When a neutral V_Si center (site 3 of 8) in Si2CGe (Cm) (48 atoms/cell) is calculated with SOGGA, the D(E) averaged from about 0.4 eV below to about 0.4 eV above EF is 0.183 states/eV per atom.

When a (11-20) film of CdInSbSe (about 9 Å thick (on the ordered crystal's own axes)) is calculated with GGA-PBEsol, the computed minimum vertical band gap is 1.085 eV.

When a N_O center in Ca4Bi2O (I4/mmm) (substituted fraction x = 1/5) is calculated with HSE, the computed maximum bandgap in the neighbourhood of the Fermi energy is 1.369 eV and the computed energy separation between the highest filled and lowest empty states is 0.000 eV.

When the (100) surface of Li2HgSiSe4 (I-42m) (5.7 Å thin film) is calculated with HSE, the computed minimum vertical band gap is 2.258 eV.

When the (010) surface of CsTlCu2Cl4 (I222) (4.0 Å thin film) is calculated with HISS, the electron affinity χ is 2.0 eV.

When a Pd_Cu center in CuMoO4-III (substituted fraction x = 1/4) is calculated with PBEsol+DMFT (remark: not the ground state), the largest long-lived d-shell local moment in the paramagnetic state is 0.866 μ_B and the largest instantaneous d-shell magnetic moment is 1.537 μ_B.

We ran BEEF-vdW on Lu2MnSe4 spinel and found that its maximum local spin moment is 4.266 μ_B.

We ran TM on the (010) surface of TlCNS (Pbcm) (10.0 Å thin film) (remark: doubtful: it includes the strain energy of another functional's geometry) and found that its surface formation energy is 0.2 J/m^2.

We ran HSE on the (010) surface of CaP4 (P21/c) (7.7 Å thin film) and found that its electron affinity χ is 3.3 eV.

When a neutral v_Ti center (site 3 of 3) in Ti3V2CN4 (I4mm) (50 atoms/cell) is calculated with r²SCAN, the average outward relaxation of the first-neighbor shell around the defect is 0.043 Å and the maximum host-atom displacement Δr_max is 0.137 Å.

When the (110) surface of TaCu (P4/nmm) (7.9 Å thin film) is calculated with AM05, the D(E) averaged from about 0.2 eV below to about 0.2 eV above EF is 0.867 states/eV per atom.

We ran r²SCAN on In2AlBSb4 (Cm) and found that its shortest interatomic contact is 2.284 Å.

We ran HSE on the (100) surface of Cd5S2Se3 (C2) (18.9 Å film) and found that its computed minimum vertical band gap is 1.562 eV.

We ran PET-OMat-S (machine-learned potential) on the (11-20) surface of RhCoCu2Al6 (P3m1) (4.1 Å thin film) and found that its surface formation energy is 1.4 J/m^2.

When a neutral As-on-Sb antisite in Zr10CrSb4As (C2) (32-atom cell, from the pure elements) is calculated with r²SCAN+SOC (remark: doubtful: it includes the strain energy of another functional's geometry), the ΔEf is -0.5 eV.

We ran GGA-PBEsol on the (100) surface of RbAgHgTe2 (C2/m) (6.9 Å thin film) and found that its computed minimum vertical band gap is 0.826 eV.

We ran rVV10 on a sheet of HfP2O6F2 (P-3m1) (2 layers) and found that its ionization potential (IP) is 8.1 eV.

We ran r²SCAN+D3(BJ) on a neutral V_Cl center in La2PbCl2 (P-3m1) (30 atoms/cell) and found that its net spin magnetization integrated over the cell is 1 μ_B and its maximum local spin moment is 0.064 μ_B.

We ran PET-OMAD-S (machine-learned potential) on Zr2TiSe6 (P-31m) (remark: doubtful: it includes the strain energy of another functional's geometry) and found that its formation energy is -1.3 eV atom⁻¹.

We ran r²SCAN on CoNi2CuAl4 (R-3m) and found that its lattice parameter a is 4.059 Å and its cell length c is 19.97 Å.

We ran GGA-PBEsol on Zr3SnSi (Cmmm) and found that its formation energy is -0.8 eV atom⁻¹.

When a neutral Ba_i center in BaScP2O8 (P-3m1) (36 atoms/cell) is calculated with r²SCAN, the maximum host-atom displacement Δr_max is 0.188 Å.

We ran HSE on a (110) thin film of Pt4Pd5Zn4 (slab thickness of about 14 Å, surface indexed in the ordered cell) and found that its D(E) averaged from about 0.2 eV below to about 0.2 eV above EF is 0.382 states/eV per atom.

When Ti substituting for Zr in HfZrMoZn (P4mm) (1 in 8) is calculated with r²SCAN, the lattice parameter a is 3.379 Å, the cell length c is 6.385 Å, the average distance from the dopant site to its 14 nearest neighbors is 3.031 Å and the volumetric strain based on volume per atom is -0.990 %.